DFT results

[rev-vdW-DF2] Zr(N(CH3)2)3 adsorbed on Si-terminated ZrSi2(021) (axes c < a < b): nearest-neighbour Zr_ads–Si_surf distance = 2.80 Å, nearest-neighbor distance from adsorbate Zr to surface Zr = 3.20 Å, nearest-neighbour N_ads–Si_surf distance = 1.89 Å, max. Zr-N bond length (adsorbate) = 2.40 Å, max. C-N bond length (adsorbate) = 1.48 Å